Simulation summary

r2SCAN gives a neutral silicon-on-ruthenium antisite defect (Si(Ru)) in SrRuSi3 [I4mm] (vs. pure elements, 25 atoms/cell) an E_f of 1.1 eV.
r2SCAN gives a WCrB(100) slab [Immm] (9.1 Å thick film) a surface energy σ of 4.2 J/m^2.
PBEsol gives ordered Hf0.5Ti0.5Au5Zn4 [I4/mmm] an average volume per atom of 16 Å^3/atom.
r2SCAN gives As substituting for P in K3CaHP2O8 [C2/m] (1 in 8) a lattice parameter a of 9.920 Å, a lattice constant b of 5.746 Å, a c lattice constant of 7.431 Å, a mean dopant–neighbour distance over the 4 closest atoms of 1.687 Å and a change in average atomic volume of 1.263 %.